Simulation summary

- S4 Sn1 Zr1 [No. 10]: MACE-MPA-0+D3(BJ) (machine-learned potential) bulk modulus 47 GPa
- Hf1 Pt1 Si2 [No. 26]: MACE-MPA-0 (machine-learned potential) (remark: doubtful: it relaxed to a cell whose proportions differ from the given one's by over 8%) bulk modulus 123 GPa
- Cd6 S1 Se3 Te2 [No. 156]: MACE-MPA-0 (machine-learned potential) bulk modulus 38 GPa
- Al4 Ni1 Ru3 [No. 229]: r2SCAN meta-GGA bulk modulus 211 GPa
- Li1 Na1 O6 Ta2 [No. 146]: MACE-MPA-0 (machine-learned potential) bulk modulus 71 GPa
- N2 Ta1 V1 [No. 187]: GGA-PBEsol bulk modulus 356 GPa
- zinc-blende SiGe [No. 216]: WC bulk modulus 82 GPa
- Ge1 Mg1 O4 Zn1 [No. 12]: MACE-MPA-0 (machine-learned potential) bulk modulus 109 GPa
- Al2 Co1 Ni2 [No. 44]: EAM (force field) (remark: doubtful: it relaxed to a cell whose proportions differ from the given one's by over 8%) bulk modulus 178 GPa
- Cu1 Ni5 [No. 8]: MACE-MPA-0 (machine-learned potential) bulk modulus 180 GPa
- N4 Nb1 Ti3 [No. 139]: PET-OMat-S (machine-learned potential) bulk modulus 276 GPa
- Ag4I3Br [Pm-3m]: GFN1-xTB (tight binding) bulk modulus 59 GPa
- B4 N1 P3 [No. 215]: MACE-MPA-0+D3(BJ) (machine-learned potential) bulk modulus 149 GPa
- Ba2 O6 Sn1 Zr1 [No. 123]: MACE-MPA-0 (machine-learned potential) bulk modulus 138 GPa
- C3 Ge1 Si3 Sn1 [No. 156]: PET-OMat-S (machine-learned potential) bulk modulus 130 GPa
- Al2 Ga1 In3 S3 Se3 [No. 8]: PET-OMat-S+D3(BJ) (machine-learned potential) bulk modulus 31 GPa
- Ni2Pt6GeSi3 [Pm]: PET-OMat-S (machine-learned potential) bulk modulus 173 GPa
- K5 Na1 O8 Sb2 [No. 3]: MACE-MPA-0+D3(BJ) (machine-learned potential) bulk modulus 57 GPa
- PdPb2Sn2 [P2/c]: PET-MAD-S 1.6 (machine-learned potential) bulk modulus 48 GPa
- Ti4TaMo2Al9 [Pmmm]: MACE-MPA-0 (machine-learned potential) bulk modulus 158 GPa
- C2 Cs1 P2 Rb1 Ti4 [No. 107]: PET-OMat-S (machine-learned potential) bulk modulus 47 GPa
- beta-silicon nitride: GGA-PBE bulk modulus 234 GPa [expt.: bulk modulus = 234 GPa (β, ceramic, hot-pressed, textured)]
- Al4As3P [Pm]: PET-OMAD-S (machine-learned potential) bulk modulus 64 GPa
- Ga4 S1 Se3 [No. 8]: rVV10 bulk modulus 32 GPa